Calculated properties

A neutral Li interstitial in BiSb3SeTe5 in Cm (30-atom cell) was studied in vdW-DF-C09, where its calculated energy gap between occupied and unoccupied states equals 0.000 eV.
The (11-20) surface of Ga3Al2Sb5 in R3m (4.4 Å film) was studied in PBE, where its average nearest-neighbor distance ⟨d$_{NN}$⟩ equals 2.641 Å, its film thickness measured between the outermost atomic centers equals 2.789 Å and its shortest interatomic distance d$_{min}$ equals 2.638 Å.
The (100) surface of Ti2Pt2AlAs in Pmn21 (7.7 Å film) was studied in PBEsol, where its surface energy σ equals 2.0 J/m^2.
TiCo2Hg in Fm-3m was studied in PBE (remark: doubtful), where its electronic density of states near the Fermi level (within about 0.2 eV) equals 0.405 states/eV per atom.